Calculated properties

CrIn<sub>2</sub>O<sub>6</sub>Ti (P-6m2, #187)
functional: PET-OMat-S (machine-learned potential)
C<sub>44</sub>: 74.83 GPa

Si11GeN16 (P1)
functional: SevenNet-l3i5+D3(BJ) (machine-learned potential)
remark: without LO-TO splitting
highest optical phonon frequency at Γ: 1029 cm⁻¹

aluminum trichloride (C2/m, #12)
functional: r2SCAN+D3(BJ)
theoretical min. direct gap: 5.861 eV

2H-tungsten(IV) selenide (P6<sub>3</sub>/mmc, #194)
functional: LDA
theoretical energy band gap: 0.84 eV
experimental value: band gap = 1.2 eV (2H, bulk, indirect)